W2Ru4PdBeB2 (P4/mbm), no spin by r²SCAN => formation energy from the elements -0.22 eV per atom
AsMo3Na3Sb2 (P21/m), non-spin-polarized by r²SCAN+rVV10 => formation energy from the elements -0.31 eV per atom
O3PtSr (Cmcm) by r²SCAN => formation energy from the elements -1.72 eV per atom
Ba3Sr9Bi4Br12 (R-3m) by HSE => formation energy from the elements -1.90 eV per atom